Computed values

ZrMoSi [Pnma, orthorhombic], (100) surface plane, t$_{film}$ = 3.5 Å by GGA-PBEsol → DOS within ~0.2 eV of E$_{F}$ 0.970 states/eV per atom
PtSbSe [Pmn21], (010) surface, 15.5 Å film by GGA-PBEsol → electron work function 4.36 eV
ScTi$_{3}$Co$_{16}$Au$_{4}$ [P$\bar{4}$3m, cubic] by SevenNet-0 (machine-learned potential) → G$_{VRH}$ 42.68 GPa, polycrystalline Young's modulus (Hill) 117.8 GPa, highest zone-center phonon frequency of the computed cell 302.9 cm^-1, mixing energy relative to TiCo$_{4}$Au and ScCo$_{4}$Au in the F$\bar{4}$3m structure 0.769 meV atom⁻¹, Hill-averaged Poisson ratio 0.380, longitudinal sound velocity v$_{l}$ (polycrystalline) 4.659 km s⁻¹
TaVMoC2 [R3m], (11-20) surface, 7.6 Å film by optB88-vdW → electron work function 4.21 eV
Pt$_{4}$Ag [C2/m, monoclinic], (100) surface plane, t$_{film}$ = 12.2 Å by r²SCAN → electron work function 5.50 eV
AgH$_{3}$NBr [P2$_{1}$/m, monoclinic], (010) surface plane, t$_{film}$ = 14.8 Å by HISS → electron affinity 2.14 eV
Na3Ba2CaSb2Bi [Amm2] by r²SCAN → volume per atom 33.6 Å^3/atom
LiVF6 [C2/m], neutral Li vacancy, 32-atom cell by GGA-PBEsol (remark: doubtful) → total spin moment m$_{s}$ of the cell 1 μ_B
Mg$_{2}$Zn$_{2}$SnSiO$_{8}$ [C2/m, monoclinic] by AM05 (remark: doubtful) → harmonic average of the effective mass of holes over crystal directions 1.488 m0
BaMo6Te8 [R-3], neutral Mo-on-Te antisite (3-fold site), 30-atom cell, from the pure elements by GGA-PBEsol → defect formation enthalpy ΔH$_{f}$ 3.89 eV
Al$_{2}$Si$_{2}$S$_{5}$O [Cm, monoclinic] by SevenNet-l3i5 (machine-learned potential) → volume per atom 17.9 Å^3/atom
Cd5S4Se [R-3m], (11-20) surface, 7.7 Å film by HSE → electron affinity 4.57 eV
ThCd$_{2}$ [P6/mmm, hexagonal], (11$\bar{2}$0) surface plane, t$_{film}$ = 10.0 Å by r²SCAN → electron work function 3.89 eV
lithium tantalate [Cmcm, orthorhombic], (010) surface plane, t$_{film}$ = 7.5 Å by SCAN → electron work function 5.56 eV
ScMnFe$_{4}$ [F$\bar{4}$3m, cubic], substitutional Mo impurity at the Fe site, 6.25% Mo-doped by r2SCAN+rVV10 (remark: doubtful) → DOS within ~0.4 eV of E$_{F}$ 0.915 states/eV per atom, spin polarization around the Fermi energy -44.37 %, total spin moment m$_{s}$ of the cell 45.39 μ_B, highest spin moment of any atom 3.768 μ_B
1T-hafnium ditelluride [P$\bar{3}$m1, trigonal], substitutional Ge impurity at the Te site, substitution level 1/18 by PET-OMat-S (machine-learned potential) (remark: doubtful: it includes the strain energy of another functional's geometry) → substitution energy 2.40 eV
MnNi$_{3}$Te$_{2}$Se$_{2}$ [Cmm2, orthorhombic] by MS1 (remark: doubtful: it includes the strain energy of another functional's geometry) → formation energy from the elements -0.18 eV/atom
TaCu3 [P4/mmm] by GGA-PBEsol → DOS within ~0.4 eV of E$_{F}$ 0.597 states/eV per atom
Au$_{6}$InSn$_{3}$ [Cmc2$_{1}$, orthorhombic] by GGA-PBEsol → incompressibility 95 GPa
Ni6PtGe4 [P3m1] by optB88-vdW → DOS within ~0.4 eV of E$_{F}$ 0.586 states/eV per atom
K2BeO2 [P21/c], (010) surface, 8.6 Å film by r²SCAN → ionization energy 3.49 eV
ordered CdS$_{0.5}$Se$_{0.5}$ [R3m, rhombohedral], neutral antisite Se on the S sublattice (site 4 of 4), 48-site supercell by r²SCAN → theoretical largest gap near E$_{F}$ 1.092 eV, theoretical HOMO-LUMO energy gap ΔE$_{HL}$ 1.092 eV
FrPbCO$_{3}$F [P$\bar{6}$m2, hexagonal], (11$\bar{2}$0) surface plane, t$_{film}$ = 8.1 Å by r²SCAN (remark: doubtful: the cells may differ in a second way, such as a distortion that only some of them made, so their differences needn't come from the stated change) → theoretical lowest direct band-gap energy E$_{dir}$ 3.925 eV
Zr$_{3}$Co$_{2}$PtAl$_{3}$ [P$\bar{6}$2m, hexagonal], substitutional Ru impurity at the Co site, substitution level 1/6 by r²SCAN → substitution energy -0.51 eV